With r2SCAN+rVV10 with HSE06 band edges, we obtain for an Al monovacancy in AlK3As2 (space group P-1, No. 2) (on the 2i (0.43, 0.28, 0.08) site) (remark: further charges may be stable) a (+/-) level relative to the valence band maximum of 0.56 eV, a (+/-) level's depth below the conduction band minimum of 0.59 eV, a (-/2-) level relative to the valence band maximum of 1.07 eV and a (-/2-) level's depth below the conduction band minimum of 0.08 eV.
Calculations on a Ti monovacancy in TiBa2O4 (space group P2_1/c, No. 14) with r2SCAN with HSE06 band edges (remark: further charges may be stable) yield a (3+/2+) level relative to the valence band maximum of 0.79 eV, a (3+/2+) level's depth below the conduction band minimum of 4.94 eV, a (2+/+) level relative to the valence band maximum of 1.54 eV, a (2+/+) level's depth below the conduction band minimum of 4.19 eV, a (+/0) level relative to the valence band maximum of 1.99 eV and a (+/0) level's depth below the conduction band minimum of 3.74 eV.
With hybrid DFT (HSE06), we obtain for Sn on the Bi site in WBi6O12 (space group R-3, No. 148) a (+/-) level relative to the valence band maximum of 2.17 eV and a (+/-) level's depth below the conduction band minimum of 1.16 eV.
Calculations on a Ca-on-Bi antisite defect in VBiCa2O6 (space group Cmc2_1, No. 36) with r2SCAN with HSE06 band edges (remark: further charges may be stable) yield a (0/-) level relative to the valence band maximum of 1.07 eV and a (0/-) level's depth below the conduction band minimum of 3.13 eV.
With r2SCAN+rVV10 with HSE06 band edges, we obtain for Se on the Br site in PrOBr (space group P4/nmm, No. 129) (remark: 4f levels left out) a (3+/2+) level relative to the valence band maximum of 0.07 eV, a (3+/2+) level's depth below the conduction band minimum of 5.46 eV, a (2+/+) level relative to the valence band maximum of 0.34 eV, a (2+/+) level's depth below the conduction band minimum of 5.19 eV, a (+/0) level relative to the valence band maximum of 0.82 eV and a (+/0) level's depth below the conduction band minimum of 4.70 eV.
With r2SCAN with HSE06 band edges, we obtain for F on the Se site in Ga2CuAsSe2 (space group I-4m2, No. 119) a (+/-) level relative to the valence band maximum of 0.76 eV and a (+/-) level's depth below the conduction band minimum of 0.12 eV.
Calculations on an O interstitial in β-Ga2O3 (space group C2/m, No. 12) with DFT (r2SCAN) yield a (+/0) level relative to the valence band maximum of 0.64 eV and a (0/2-) level relative to the valence band maximum of 2.34 eV.
Calculations on Sn on In's site next to a vacancy of In in zinc-blende InP (space group F-43m) with DFT (r2SCAN) (remark: Sn_In–v_In(+1) can rearrange into a lower defect; Sn_In–v_In(0) can rearrange into a lower defect; Sn_In–v_In can rearrange into a lower defect) yield a (+/0) level relative to the valence band maximum of -0.08 eV.
Calculations on N on the O site in wolframite TaInO4 (4g site at (0.29, 0.4, 0.06)) with hybrid DFT (HSE06) yield a (3+/2+) level relative to the valence band maximum of 1.05 eV, a (3+/2+) level's depth below the conduction band minimum of 4.25 eV, a (0/-) level relative to the valence band maximum of 2.21 eV and a (0/-) level's depth below the conduction band minimum of 3.09 eV.
Calculations on a Mg interstitial in MgLi2Si (space group P-43m, No. 215) with r2SCAN with HSE06 band edges (remark: further charges may be stable) yield a (2+/+) level relative to the valence band maximum of 0.42 eV, a (2+/+) level's depth below the conduction band minimum of 0.07 eV, a (+/0) level relative to the valence band maximum of 0.48 eV and a (+/0) level's depth below the conduction band minimum of 0.02 eV.
With hybrid DFT (HSE06), we obtain for Pm on the Cd site in wurtz-stannite CdAg2GeS4 (remark: further charges may be stable; 4f levels left out) a (+/0) level relative to the valence band maximum of 1.73 eV and a (+/0) level's depth below the conduction band minimum of 0.03 eV.
Calculations on interstitial N in LiSi2N3 (space group Cmc21) with r2SCAN with HSE06 band edges yield a (-/2-) level relative to the valence band maximum of 3.96 eV, a (-/2-) level's depth below the conduction band minimum of 2.55 eV, a (2-/3-) level relative to the valence band maximum of 4.28 eV and a (2-/3-) level's depth below the conduction band minimum of 2.23 eV.